Calculated properties

cubic gallium(III) arsenide (GaAs) in F-43m, cubic, antimony on the arsenic sublattice at the Ga-core 30° Shockley partial dislocation, Burgers vector 1/6⟨112⟩, line along ⟨110⟩, glide plane (111), core structure: glide set, with its core atoms paired along the line, one defect per 16.0 Å of line by r2SCAN → distance from Sb to its nearest atom (in the bulk, charge 0) 2.59 Å, Löwdin charge of Sb (in the bulk, charge 0) 0.22 e, relaxation volume (in the bulk, charge 0) 11.3 Å³